First-principles data

crystal; space group; case; functional; remark; result
Si5C3Ge2; Cm; neutral Ge interstitial, 30-atom cell; DFT (PBE); doubtful: the average over energy may be far from the value at the Fermi level itself, and can even change the other way; near-Fermi-level density of states (DOS, window half-width ≈ 0.4 eV) 0.169 states/eV per atom
hexagonal MoSiC2; P63mc; neutral V_Si defect, 32-atom supercell, referenced to the pure elements; DFT (PBE); -; energy of formation 3.63 eV
orthorhombic ordered Ge0.25Si0.75O2; Cmmm; neutral O_i defect, 24-atom supercell, referenced to the pure elements; MACE-MPA-0 (machine-learned potential); -; energy of formation 4.61 eV
monoclinic ordered GeS0.5Te0.5; Pm; neutral V_Te defect, 32-atom supercell, +0.8% in-plane biaxial strain, (001)-oriented in the ordered crystal's frame; DFT (PBE); -; "theoretical largest eigenvalue gap in the neighborhood of the Fermi level 0.417 eV; theoretical energy separation between the highest filled and lowest empty states 0.417 eV"
C16 RhZr2; -; -; r2SCAN+D3(BJ)+SOC; -; near-Fermi-level density of states (DOS, window half-width ≈ 0.4 eV) 1.183 states/eV per atom
monoclinic Sc5InN6 (scandium indium nitride); C2/m; -; DFT (PBE); -; theoretical lowest direct band-gap energy E_dir 1.552 eV
IrRh3As4I4; -; sheet; DFT (PBEsol); doubtful; near-Fermi-level density of states (DOS, window half-width ≈ 0.4 eV) 0.585 states/eV per atom
tetragonal Pb2CO3Br2; P4/mbm; Se_Br defect (13-fold site), 1 out of 8; DFT-LDA; doubtful; net spin magnetisation per cell 0.939 Bohr magnetons
trigonal HfZrTiN3 (hafnium zirconium titanium nitride); P3m1; neutral V_Ti defect, 24-atom supercell; r2SCAN+SOC; -; near-Fermi-level density of states (DOS, window half-width ≈ 0.4 eV) 0.285 states/eV per atom
GeSi2N4; Pm; -; HSE06 hybrid DFT; -; "theoretical largest eigenvalue gap in the neighborhood of the Fermi level 5.070 eV; theoretical energy separation between the highest filled and lowest empty states 5.070 eV"
cubic ordered Zn0.25Cd0.75O; P-43m; -; WC; -; formation energy per atom -1.17 eV per atom
triclinic ordered Sn0.0625Si0.4375Ge0.5; P1; neutral V_Si defect (site 1 of 7), 32-atom supercell, referenced to the pure elements; DFT (PBE); doubtful; energy of formation 2.19 eV
rhombohedral ZnCdSeTe; R3m; -; WC; -; V/N 28.5 Å3/atom
rock-salt indium mononitride (0 0 1) surface; -; thickness t = 11.6 Å; r2SCAN meta-GGA; -; specific surface energy 0.99 J/m²
trigonal HgCdSeTe; P3m1; neutral V_Se defect, 36-atom supercell; HSE06 hybrid DFT; -; "theoretical largest eigenvalue gap in the neighborhood of the Fermi level 0.942 eV; theoretical energy separation between the highest filled and lowest empty states 0.942 eV"
cubic MoSi3C4; P-43m; -; DFT (PBEsol); "not the ground state; doubtful"; magnetic moment per atom 0.13 μB/atom
trigonal ordered ZnSe0.5Te0.5; P3m1; -; SevenNet-0 (machine-learned potential); -; "C44 11.53 GPa; Poisson's ratio from the Hill-averaged bulk and shear moduli 0.359; speed of sound (longitudinal, polycrystalline) 3.514 km s⁻¹; polycrystalline shear wave velocity 1.649 km s⁻¹; elastic-constant Debye temperature TD 185.1 K"
monoclinic Ge2HfSi3N8; Pm; -; PET-OMAD-S (machine-learned potential); -; "polycrystalline shear wave velocity 3.607 km s⁻¹; elastic-constant Debye temperature TD 526.0 K"
Co2Pd; Immm; (001) surface, 7.9 Å film; DFT (PBEsol); -; WF 4.28 eV
trigonal ordered Hf0.75Zr0.25Se2; P-3m1; ultrathin sheet, layer number N = 1; MACE-MPA-0+D3(BJ) (machine-learned potential); -; formation energy per atom -1.26 eV per atom
BaZrO2; R3m; (11-20) surface, 3.7 Å film; DFT (PBE); -; WF 2.24 eV
orthorhombic molybdenum diphosphide (0 1 0) surface; Cmc21; thickness t = 22.3 Å; DFT (PBE); -; WF 4.80 eV
monoclinic SnSi3Ge2C2; Cm; -; r2SCAN meta-GGA; doubtful: the cell and its end members may not have kept one structure; mixing energy relative to SnSi3Ge4 and SnSi3C4 in the Cm structure 24.57 meV atom⁻¹
monoclinic lanthanum orthoniobate (0 1 0) surface; -; thickness t = 17.1 Å; DFT (PBE); -; electron affinity (EA) 3.11 eV